Computed values

Calculations on SbScSeTe2 (#160) with DFT (LDA) yield a formation enthalpy of -0.80 eV/atom.
Calculations on Au5Cu4Ge2Sb (#156) with DFT (PBEsol) yield a volume of 16.4 Å³ per atom.
Calculations on PbGeSeO6 (#149) with MACE-MPA-0 (machine-learned potential) yield a volume of 13.3 Å³ per atom.
With WC, we obtain for Zn3Hg3S5Se (#1) an effective mass of electrons of 0.08 m₀.
With EAM (force field), we obtain for Ta7W (C2/m) (+2.25% shear strain between [010] and [001]) a strain energy Es of 2.566 meV/atom and a tangential stress of 2.067 GPa.
Calculations on ZrTiPd2Si2 (P-4m2) with N12 (remark: doubtful) yield a static εr of 24.5.
Calculations on TiCrN (#129) with DFT (PBEsol) yield a formation enthalpy of -1.26 eV/atom.
With LAK, we obtain for Te2As2Se (#166) (remark: doubtful: it includes the strain energy of another functional's geometry) a formation enthalpy of 0.10 eV/atom.
Calculations on Y5Cu4Al (#123) with PET-OMat-S (machine-learned potential) yield a volume of 21.4 Å³ per atom.
With DFT (PBEsol), we obtain for PrSCl (#129) a volume of 21.6 Å³ per atom.
With DFT (PBEsol), we obtain for Ba2PtNiO6 (Fm-3m) a formation enthalpy of -1.50 eV/atom.
With hybrid DFT (HSE06), we obtain for Sn3Mg2Se2Te3 (#71) (-0.75% (001) biaxial strain) a volume of 27.6 Å³ per atom.
Calculations on C3H6O (#14) with rVV10 (remark: doubtful) yield a harmonic average of the effective mass of holes over crystal directions of 6.214 m₀.
Calculations on Pb2MnNSb (P4/mmm) with PBEsol+SOC (remark: not the ground state) yield a total magnetic moment per atom of 0.79 μ_B/atom.
Calculations on CTl4Cl6O (#160) with r2SCAN+rVV10 yield a volume of 27.8 Å³ per atom.
With DFT (PBEsol), we obtain for L10 NiFe (P4/mmm) (+4.5% shear strain between [001] and [110]) an electronic density of states near the Fermi level (within about 0.2 eV) of 0.643 states/eV per atom, a ⟨vF⟩ of 4.465 10⁵ m/s, a spin polarisation near the Fermi level of -30.37 %, a largest local magnetic moment (spin contribution) of 2.524 Bohr magnetons, a strain energy Es of 9.634 meV/atom and a tangential stress of 6.403 GPa. In the lab, unstrained Fe0.5Ni0.5 (alloy, Fm-3m) shows an ordered moment of 2.6 μB (for Fe, neutron diffraction and magnetometry).